{"formula": "P at the Σ5 (310)[001] symmetric tilt grain boundary of Cu (fcc)", "case": "1.24 solute atoms/nm²", "xc": "RPBE", "remark": "the same calculation in r2SCAN missed its lab check", "impurity segregation energy at its preferred segregation site, relative to its preferred site in bulk copper (negative if bound) [eV]": -0.65}